Simulation summary

formula & symmetry & case & method & remark & result \\
\hline
Ca1 Ga2 P4 Sr2 & P1 & - & HSE06 hybrid DFT & - & enthalpy of mixing ΔH$_{mix}$ from the C2/c end members Sr$_{3}$Ga$_{2}$P$_{4}$ and Ca$_{3}$Ga$_{2}$P$_{4}$ 0.319 meV/atom \\
(11-20) Ag1 Al3 Cu3 surface & R3m & t$_{film}$ = 5.5 Å & DFT (PBEsol) & doubtful: the cells may differ in a second way, such as a distortion that only some of them made, so their differences needn't come from the stated change & E$_{vac}$ − E$_{F}$ 4.3 eV \\
(110) Ag5 Zr1 surface & P4/mmm & t$_{film}$ = 8.3 Å & DFT-LDA & - & electronic DOS in a window of about ±0.2 eV centered on the Fermi energy 0.618 states/eV per atom \\
Sn2 Ti5 Zr1 & Pmm2 & - & BEEF-vdW & - & electronic DOS in a window of about ±0.4 eV centered on the Fermi energy 1.152 states/eV per atom; enthalpy of mixing ΔH$_{mix}$ from the Pmmn end members Ti$_{3}$Sn and Zr$_{3}$Sn 26.78 meV/atom \\
Ga1 Sn2 Ti6 & P31m & neutral interstitial C, 27-atom host supercell & SCAN+rVV10 & - & electronic DOS in a window of about ±0.4 eV centered on the Fermi energy 0.838 states/eV per atom \\
Ga2In2P3As & Cmm2 & - & DFT (PBEsol) & - & compression modulus 71 GPa \\
Al2 Ca1 Mg2 N4 & Cm & neutral antisite Ca on the Mg sublattice (4-fold site), 27-atom host supercell & HSE06 hybrid DFT & - & calculated widest gap in the density of states around E$_{F}$ 3.421 eV; calculated ε(lowest unoccupied) − ε(highest occupied) 3.421 eV \\
Rh1 Sc2 Zn1 & Fm-3m & neutral antisite Sc on the Zn sublattice, 32 atoms per supercell, pure elements as reference & r2SCAN+SOC & - & ΔE$_{f}$ 1.8 eV \\